LaTa2O6 (C2/m); DFT (r2SCAN); calculated electronic band gap: 0.00 eV
BaV(PO4)2 (P-1); r2SCAN+U; Ba 5p orbital occupancy per atom: 6.0; DOS-weighted average of E − E_VBM over occupied Ba 5p states: -11.15 eV; V 3d orbital occupancy per atom: 2.9; DOS-weighted average of E − E_VBM over occupied V 3d states: -3.80 eV; P 3p orbital occupancy per atom: 1.0; DOS-weighted average of E − E_VBM over occupied P 3p states: -5.92 eV
EuPSe3 (P2_1/c); r2SCAN+rVV10; shear modulus: 18.2 GPa; Young modulus: 46.7 GPa; Poisson's ratio σ: 0.28; density: 5.41 g/cm^3; bulk modulus −V(∂P/∂V): 35.5 GPa; AU: 0.63
K2Hg2IrO6 (C2/m); DFT (r2SCAN); electron density-of-states effective mass: 10 mₑ; effective DOS Nc (T = 300 K): 8e+20 per cm³; splitting between the lowest CB and the next like-spin CB: 0.35 eV; effective mass of holes: 18 mₑ; density of states effective mass of holes: 17 mₑ; effective valence band density of states (300 K): 1.7e+21 per cm³
ScInO (R-3m); hybrid DFT (HSE06); calculated electronic band gap: 0.00 eV
C18H10O3S3 (P-1); r2SCAN+rVV10; electron density-of-states effective mass: 4.0 mₑ; effective DOS Nc (T = 300 K): 2e+20 per cm³; energy difference between the first and second conduction bands: 0.36 eV; effective mass of holes: 4.4 mₑ; density of states effective mass of holes: 4.1 mₑ; effective valence band density of states (300 K): 2e+20 per cm³
Am5Ru2O12 (C2/m); DFT (r2SCAN); principal component of the electric field gradient at the ruthenium site: 3.88 ×10²¹ V/m²; EFG asymmetry parameter η at the Ru site: 0.52; Ru quadrupolar coupling magnitude: 43.2 MHz; highest ν_NQR(Ru): 12.4 MHz
SrCoRhO6 (P1); r2SCAN+U; mean net atomic charge of Sr from Bader analysis: 1.71 e; mean net atomic charge of Co from Bader analysis: 1.70 e; mean net atomic charge of Rh from Bader analysis: 1.95 e; mean net atomic charge of O from Bader analysis: -0.89 e